Relaxed structures from a DFT study of Zn2SnO4 (P4122) with Ta on 6.25% of the Sn sites (7.7×10²⁰ cm⁻³); periodic array of neutral dopants, at the undoped r2SCAN lattice

They can include metastable forms, forms that only their symmetry keeps from distorting, and reference structures, such as a clean host or a free molecule. Many lattices were held, and may come from another functional.

A doped cell (64 O, 15 Sn, 1 Ta and 32 Zn atoms), relaxed in r2SCAN on the undoped crystal's lattice:
112
Lattice="6.133 6.133 8.6148 6.133 -6.133 -8.6148 -6.133 6.133 -8.6148" pbc="T T T"
Zn 1.528 1.559 -13.984
Sn 3.069 -1.43 -12.917
O 1.566 -0.056 -12.874
O 2.927 -1.572 -10.849
Zn 1.376 0.001 -10.768
Sn 1.433 3.063 -10.772
O 0.055 1.565 -10.716
O 2.926 1.574 -10.689
Zn 4.565 -1.55 -9.684
Zn -1.556 4.507 -9.74
Zn 4.565 4.57 -9.684
O 1.565 0.058 -8.675
O 1.574 2.927 -8.699
Zn 6.112 -4.723 -8.61
O 4.568 0.058 -8.555
Zn 0.003 1.373 -8.619
Sn 3.066 1.432 -8.615
Zn 6.13 1.373 -8.611
O 4.559 -3.206 -8.533
O -1.579 2.927 -8.535
O 4.559 2.927 -8.53
Zn 1.568 -1.55 -7.546
Zn 1.568 4.57 -7.545
O 6.073 -4.569 -6.533
Sn 4.694 -3.065 -6.457
Zn 4.757 0.001 -6.462
O -0.053 1.566 -6.52
O 3.207 1.574 -6.541
O 6.078 1.565 -6.514
Sn -1.424 3.065 -6.462
Sn 4.7 3.063 -6.458
Zn 4.746 6.131 -6.46
O 3.206 -1.572 -6.38
O 6.075 -1.569 -6.408
O -2.901 4.587 -6.385
O -0.054 4.573 -6.415
O 3.207 4.558 -6.378
O 6.074 4.57 -6.401
Zn -1.347 6.125 -6.414
Zn 1.561 1.564 -5.393
Zn 7.692 1.554 -5.384
Zn 1.548 7.689 -5.387
O 4.553 -2.924 -4.385
O 4.567 -0.056 -4.355
O -1.565 3.209 -4.386
O 4.556 3.206 -4.383
O -1.564 6.083 -4.36
O 4.568 6.077 -4.365
Sn 3.064 -1.43 -4.313
Zn 6.136 -1.377 -4.314
O 1.564 -0.05 -4.254
Zn -0.001 4.74 -4.294
Sn 3.065 4.706 -4.308
Zn 6.13 4.756 -4.3
O 1.553 6.073 -4.255
O 7.71 -2.927 -4.232
O 7.698 -0.056 -4.25
O 1.583 3.195 -4.205
O 7.713 3.209 -4.23
Zn -1.548 1.556 -3.227
Zn 4.605 1.559 -3.245
Zn -1.561 7.697 -3.222
Zn 4.574 7.687 -3.231
O 6.192 -1.563 -2.214
O 9.059 -1.575 -2.236
O 2.901 -1.546 -2.229
Zn 1.347 -0.008 -2.201
Zn 7.52 -0.002 -2.155
Sn 7.572 3.068 -2.158
O 0.054 4.567 -2.196
O 2.929 4.561 -2.231
O 6.191 4.564 -2.207
Zn 1.371 6.142 -2.157
Sn 1.424 9.198 -2.152
O 0.094 1.555 -2.071
O 6.193 1.564 -2.082
O 9.07 1.576 -2.072
Sn 1.44 3.089 -2.137
O 0.053 7.699 -2.095
O 2.925 7.717 -2.072
O 2.98 1.598 -1.985
Zn 4.58 4.574 -1.077
O 7.685 0.061 -0.053
O 1.632 2.895 -0.073
O 7.707 2.927 -0.081
O 1.562 6.183 -0.059
O 1.579 9.06 -0.079
O 1.635 0.072 0.021
O 4.497 0.072 -0.021
Ta 3.066 1.348 0
Zn 6.154 1.41 -0.005
Sn 9.199 1.427 0
Sn 3.066 7.554 0
O 10.714 0.061 0.053
O 4.501 2.895 0.073
O 4.571 6.183 0.059
Zn 1.553 4.574 1.077
Zn 1.556 10.64 1.125
O 3.153 1.598 1.985
O 6.039 1.555 2.071
O 9.329 1.576 2.072
Sn 4.693 3.089 2.137
O 3.208 7.717 2.072
O 3.204 4.561 2.231
O 6.079 4.567 2.196
Zn 4.762 6.142 2.157
O 4.55 3.195 4.205
Sn 3.068 4.706 4.308
Zn 6.134 4.74 4.294
O 4.58 6.073 4.255
O 7.698 3.209 4.386
O 6.187 4.573 6.415
